Calculated properties

Li5Ga4 (P-3m1) by r2SCAN → phonon-limited resistivity at room temperature along the most conductive direction (r2SCAN) 12.66 μΩ cm, maximum-to-minimum directional resistivity ratio from the r²SCAN functional 1.04, phonon-limited resistivity at 77 K from the Ziman formula (r2SCAN) 1.80 μΩ cm, temperature coefficient of the phonon-limited resistivity at room temperature in r2SCAN 0.38 % per K, Drude mean free time of electrons at room temperature from the r2SCAN functional 16.1 fs, Drude plasma frequency calculated with r2SCAN 4.85 eV
hexagonal ThIrSn (P-62m, #189) by r2SCAN → phonon-limited resistivity at room temperature along the most conductive direction (r2SCAN) 25.97 μΩ cm, maximum-to-minimum directional resistivity ratio from the r²SCAN functional 2.71, phonon-limited resistivity at 77 K from the Ziman formula (r2SCAN) 9.68 μΩ cm, temperature coefficient of the phonon-limited resistivity at room temperature in r2SCAN 0.342 % per K, Drude relaxation time at room temperature 18.9 fs, Drude plasma frequency calculated with r2SCAN 2.40 eV
B2 RhZn by r2SCAN → phonon-limited resistivity at room temperature along the most conductive direction (r2SCAN) 4.70 μΩ cm, maximum-to-minimum directional resistivity ratio from the r²SCAN functional 1, phonon-limited resistivity at 77 K from the Ziman formula (r2SCAN) 0.84 μΩ cm, temperature coefficient of the phonon-limited resistivity at room temperature in r2SCAN 0.35 % per K, Drude relaxation time at room temperature 19.6 fs, Drude plasma frequency calculated with r2SCAN 7.30 eV
LiIrBeAl (F-43m) by r2SCAN → phonon-limited resistivity at room temperature along the most conductive direction (r2SCAN) 9.49 μΩ cm, maximum-to-minimum directional resistivity ratio from the r²SCAN functional 1, phonon-limited resistivity at 77 K from the Ziman formula (r2SCAN) 1.32 μΩ cm, temperature coefficient of the phonon-limited resistivity at room temperature in r2SCAN 0.39 % per K, Drude mean free time of electrons at room temperature from the r2SCAN functional 8.6 fs, Drude plasma frequency calculated with r2SCAN 7.74 eV
MoP (P-6m2) by r2SCAN → phonon-limited resistivity at room temperature along the most conductive direction (r2SCAN) 9.09 μΩ cm, maximum-to-minimum directional resistivity ratio from the r²SCAN functional 1.38, phonon-limited resistivity at 77 K from the Ziman formula (r2SCAN) 0.96 μΩ cm, temperature coefficient of the phonon-limited resistivity at room temperature in r2SCAN 0.41 % per K, Drude mean free time of electrons at room temperature from the r2SCAN functional 14.5 fs, Drude plasma frequency calculated with r2SCAN 5.51 eV
cubic Sr2RhH6 (Fm-3m, #225) by r2SCAN → phonon-limited resistivity at room temperature along the most conductive direction (r2SCAN) 14.78 μΩ cm, maximum-to-minimum directional resistivity ratio from the r²SCAN functional 1, phonon-limited resistivity at 77 K from the Ziman formula (r2SCAN) 2.00 μΩ cm, temperature coefficient of the phonon-limited resistivity at room temperature in r2SCAN 0.51 % per K, Drude mean free time of electrons at room temperature from the r2SCAN functional 41.1 fs, Drude plasma frequency calculated with r2SCAN 2.84 eV
hexagonal LuBe5 (P6/mmm, #191) by r2SCAN → phonon-limited resistivity at room temperature along the most conductive direction (r2SCAN) 9.06 μΩ cm, maximum-to-minimum directional resistivity ratio from the r²SCAN functional 1.34, phonon-limited resistivity at 77 K from the Ziman formula (r2SCAN) 1.00 μΩ cm, temperature coefficient of the phonon-limited resistivity at room temperature in r2SCAN 0.48 % per K, Drude relaxation time at room temperature 14.6 fs, Drude plasma frequency calculated with r2SCAN 5.53 eV
cubic Mg4RhPd3 (Im-3m, #229) by r2SCAN → phonon-limited resistivity at room temperature along the most conductive direction (r2SCAN) 5.01 μΩ cm, maximum-to-minimum directional resistivity ratio from the r²SCAN functional 1, phonon-limited resistivity at 77 K from the Ziman formula (r2SCAN) 0.77 μΩ cm, temperature coefficient of the phonon-limited resistivity at room temperature in r2SCAN 0.37 % per K, Drude mean free time of electrons at room temperature from the r2SCAN functional 39.1 fs, Drude plasma frequency calculated with r2SCAN 5.00 eV
La3AlCl3 (Pm-3m) by r2SCAN → phonon-limited resistivity at room temperature along the most conductive direction (r2SCAN) 30.14 μΩ cm, maximum-to-minimum directional resistivity ratio from the r²SCAN functional 1, phonon-limited resistivity at 77 K from the Ziman formula (r2SCAN) 4.95 μΩ cm, temperature coefficient of the phonon-limited resistivity at room temperature in r2SCAN 0.36 % per K, Drude mean free time of electrons at room temperature from the r2SCAN functional 27.2 fs, Drude plasma frequency calculated with r2SCAN 2.44 eV
cubic ordered Sr0.5Ca0.5Rh2 (F-43m, #216) by r2SCAN → phonon-limited resistivity at room temperature along the most conductive direction (r2SCAN) 94.19 μΩ cm, maximum-to-minimum directional resistivity ratio from the r²SCAN functional 1, phonon-limited resistivity at 77 K from the Ziman formula (r2SCAN) 19.80 μΩ cm, temperature coefficient of the phonon-limited resistivity at room temperature in r2SCAN 0.344 % per K, Drude mean free time of electrons at room temperature from the r2SCAN functional 2.4 fs, Drude plasma frequency calculated with r2SCAN 4.64 eV
tetragonal Th2InH4 (I4/mcm, #140) by r2SCAN → phonon-limited resistivity at room temperature along the most conductive direction (r2SCAN) 20.42 μΩ cm, maximum-to-minimum directional resistivity ratio from the r²SCAN functional 1.87, phonon-limited resistivity at 77 K from the Ziman formula (r2SCAN) 4.22 μΩ cm, temperature coefficient of the phonon-limited resistivity at room temperature in r2SCAN 0.467 % per K, Drude mean free time of electrons at room temperature from the r2SCAN functional 14.6 fs, Drude plasma frequency calculated with r2SCAN 3.37 eV
cubic Li2PtSn (F-43m, #216) by r2SCAN → phonon-limited resistivity at room temperature along the most conductive direction (r2SCAN) 9.05 μΩ cm, maximum-to-minimum directional resistivity ratio from the r²SCAN functional 1, phonon-limited resistivity at 77 K from the Ziman formula (r2SCAN) 1.67 μΩ cm, temperature coefficient of the phonon-limited resistivity at room temperature in r2SCAN 0.36 % per K, Drude mean free time of electrons at room temperature from the r2SCAN functional 10.0 fs, Drude plasma frequency calculated with r2SCAN 7.35 eV
hafnium indium carbide MAX phase by r2SCAN → phonon-limited resistivity at room temperature along the most conductive direction (r2SCAN) 9.21 μΩ cm
tetragonal TiCoAl5 (P4/mmm, #123) by r2SCAN → phonon-limited resistivity at room temperature along the most conductive direction (r2SCAN) 10.05 μΩ cm, maximum-to-minimum directional resistivity ratio from the r²SCAN functional 1.39, phonon contribution to the electrical resistivity at 77 K (Ziman formula) 0.99 μΩ cm, temperature coefficient of the phonon-limited resistivity at room temperature in r2SCAN 0.40 % per K, Drude mean free time of electrons at room temperature from the r2SCAN functional 21.2 fs, Drude plasma frequency calculated with r2SCAN 4.57 eV
ScZrN2 (I41/amd) by r2SCAN → phonon-limited resistivity at room temperature along the most conductive direction (r2SCAN) 11.91 μΩ cm, maximum-to-minimum directional resistivity ratio from the r²SCAN functional 1.37, phonon-limited resistivity at 77 K from the Ziman formula (r2SCAN) 0.67 μΩ cm, phonon-limited temperature coefficient of resistivity α (300 K) 0.48 % per K, Drude mean free time of electrons at room temperature from the r2SCAN functional 9.5 fs, Drude plasma frequency calculated with r2SCAN 6.28 eV
L21 LuAu2In by r2SCAN → phonon-limited resistivity at room temperature along the most conductive direction (r2SCAN) 17.50 μΩ cm, maximum-to-minimum directional resistivity ratio from the r²SCAN functional 1, phonon-limited resistivity at 77 K from the Ziman formula (r2SCAN) 4.04 μΩ cm, temperature coefficient of the phonon-limited resistivity at room temperature in r2SCAN 0.339 % per K, Drude mean free time of electrons at room temperature from the r2SCAN functional 6.0 fs, Drude plasma frequency calculated with r2SCAN 6.80 eV